DFT results

| crystal | symmetry | method | calculated E_gap [eV] |
|---|---|---|---|
| intermetallic Nb₈Ni₃Pt | I4mm, No. 107 | HISS | 0.00 |